DFT results

According to r²SCAN, Au2Pd2Ca3 in C2/m, #12 has a distance between nearest palladium atoms of 2.66 Å, a Ca–Pd nearest-neighbor distance of 2.78 Å and a Pd–Au nearest-neighbor distance of 2.87 Å.
At the r²SCAN level, CsSiB3O7 in Pna21, #33 shows a me* along b of 0.51 m_e, an effective mass of electrons along the crystallographic a axis of 0.52 m_e and a me*[001] of 0.58 m_e.
According to r²SCAN, ZrRb2F6 in Cmcm, #63 has a valence-band separation Ev1 − Ev2 of 0.00 eV.
At the r²SCAN level, GaSrTeO6 in P-31c, #163 shows a mean Sr Bader volume of 17.6 Å3, a mean Ga Bader volume of 7.0 Å3, a mean Te Bader volume of 8.4 Å3 and a mean O Bader volume of 15.3 Å3.
At the r²SCAN level, Sc2Pd3Au2 in C2/m shows an elastic constant C44 of 76.3 GPa, an elastic constant C55 of 51.2 GPa, an elastic constant C66 of 75.3 GPa, an elastic constant C15 of -14.0 GPa, an elastic constant C25 of -0.7 GPa and an elastic constant C35 of 5.5 GPa.
At the r²SCAN level, Ta3NbCo2 in Fmm2 shows an EFG Vzz (Nb) of 5.31 ×10²¹ V/m², an asymmetry parameter of the electric field gradient at Nb of 0.32, a modulus of the niobium nuclear quadrupole coupling e²Qq/h of 41.1 MHz, a highest zero-field quadrupole resonance frequency of the Nb nuclei of 6.79 MHz, an EFG Vzz (Co) of 0.92 ×10²¹ V/m² and an asymmetry parameter of the electric field gradient at Co of 0.31.
According to r²SCAN, ScPd6Ge in Amm2 has a Sc 3d projected DOS at the Fermi level (states/eV per Sc atom) of 0.31, a Pd 4d projected DOS at the Fermi level (states/eV per Pd atom) of 0.27, a Ge 4s projected DOS at the Fermi level (states/eV per Ge atom) of 0.12 and a Ge 4p projected DOS at the Fermi level (states/eV per Ge atom) of 0.40.
At the r²SCAN+SOC level, SrBa3Sb2O9 in P-1, #2 shows a r2SCAN band gap with spin-orbit coupling of 4.14 eV.